First-principles data

hexagonal BiInO<sub>2</sub> (space group P6<sub>3</sub>/mmc, no. 194) by r2SCAN+rVV10 => net magnetic moment 0.00 μB/atom
orthorhombic RbFeO<sub>2</sub> by r2SCAN+U => net magnetic moment 0.00 μB/atom
HfZrSn2O6 (space group R3) by r2SCAN+rVV10 => net magnetic moment 0.00 μB/atom
YFeInO4 (space group Cm) by r2SCAN+U => net magnetic moment 0.00 μB/atom
Tl10Sb9Te20 (space group I4/m) by r2SCAN+rVV10 => net magnetic moment 0.00 μB/atom
WMo2N (space group P-1) by r²SCAN => net magnetic moment 0.00 μB/atom
rhombohedral InCr<sub>2</sub>BS<sub>6</sub> (space group R-3, no. 148) by r2SCAN+rVV10 => net magnetic moment 0.00 μB/atom
monoclinic C<sub>28</sub>H<sub>2</sub>O<sub>10</sub>N<sub>28</sub>S<sub>4</sub> (space group C2/m, no. 12) by HSE06+D3 => net magnetic moment 0.00 μB/atom
monoclinic GaMoSbSe<sub>5</sub> (space group P2<sub>1</sub>/c, no. 14) by r2SCAN+rVV10 => net magnetic moment 0.00 μB/atom
monoclinic Ru<sub>2</sub>VO<sub>4</sub>F<sub>2</sub> (space group P2<sub>1</sub>/c, no. 14) by r2SCAN+U => net magnetic moment 0.00 μB/atom
rhombohedral AgBiSe<sub>2</sub> by r2SCAN+rVV10 => net magnetic moment 0.00 μB/atom
orthorhombic Ca<sub>2</sub>YP (space group Pmmn, no. 59) by r²SCAN (remark: the magnetic order is undecided) => net magnetic moment 0.10 μB/atom
monoclinic SrTi<sub>3</sub>Au<sub>5</sub> (space group P2<sub>1</sub>/m, no. 11) by r²SCAN => net magnetic moment 0.00 μB/atom
rhombohedral CaScO<sub>2</sub> (space group R-3m, no. 166) by r²SCAN => net magnetic moment 0.00 μB/atom
triclinic InRhVO<sub>6</sub> (space group P-1, no. 2) by r²SCAN (remark: the magnetic order is undecided) => net magnetic moment 0.11 μB/atom
rhombohedral Mg<sub>2</sub>V<sub>2</sub>Rh<sub>5</sub>Al (space group R-3m, no. 166) by r²SCAN (remark: the magnetic order is undecided) => net magnetic moment 0.00 μB/atom
orthorhombic ZnScN (space group Pbcm, no. 57) by r²SCAN => net magnetic moment 0.00 μB/atom
monoclinic Pt<sub>3</sub>AgO (space group C2/m, no. 12) by r²SCAN => net magnetic moment 0.00 μB/atom
hexagonal Zn (space group P6/mmm, no. 191) by r2SCAN+rVV10 => net magnetic moment 0.00 μB/atom
monoclinic Fe<sub>3</sub>O<sub>4</sub> (space group C2/m, no. 12) by r2SCAN+U => net magnetic moment 0.00 μB/atom; vs experiment: Fe3O4 (Fd-3m): saturation moment per atom = 0.571 μB (0 K)
cubic Li<sub>8</sub>O(SO<sub>4</sub>)<sub>3</sub> (space group Fm-3c, no. 226) by r²SCAN => net magnetic moment 0.00 μB/atom
monoclinic MgNiTi<sub>4</sub>N<sub>6</sub> (space group P2<sub>1</sub>/m, no. 11) by r²SCAN (remark: the magnetic order is undecided) => net magnetic moment 0.05 μB/atom
tetragonal YThFe<sub>4</sub>B<sub>4</sub> (space group P4/mmm, no. 123) by r²SCAN (remark: the magnetic order is undecided) => net magnetic moment 0.00 μB/atom
orthorhombic Fe<sub>5</sub>Al<sub>6</sub> (space group Immm, no. 71) by r²SCAN => net magnetic moment 0.00 μB/atom
monoclinic LiV<sub>6</sub>OF<sub>23</sub> (space group Cm, no. 8) by r2SCAN+U+rVV10 => net magnetic moment 0.00 μB/atom
rhombohedral HgNi<sub>3</sub>O<sub>4</sub> (space group R-3m, no. 166) by r2SCAN+U => net magnetic moment 0.00 μB/atom
orthorhombic LiSr<sub>3</sub>Ni<sub>2</sub>N<sub>3</sub> (space group Cccm, no. 66) by r²SCAN => net magnetic moment 0.00 μB/atom
monoclinic Pt<sub>2</sub>WO<sub>5</sub> (space group Pm, no. 6) by r²SCAN (remark: the magnetic order is undecided) => net magnetic moment 0.01 μB/atom
tetragonal Cr<sub>2</sub>MnGe (space group I4/mmm, no. 139) by r²SCAN => net magnetic moment 0.68 μB/atom
orthorhombic ordered Mg<sub>0.5</sub>Zn<sub>0.5</sub>S (space group Pca2<sub>1</sub>, no. 29) by r2SCANh => net magnetic moment 0.00 μB/atom
monoclinic GeV<sub>2</sub>O<sub>7</sub> (space group P2<sub>1</sub>/c, no. 14) by r2SCAN+rVV10 => net magnetic moment 0.00 μB/atom
tetragonal Ta<sub>6</sub>GeBi (space group I4/mmm, no. 139) by r²SCAN => net magnetic moment 0.00 μB/atom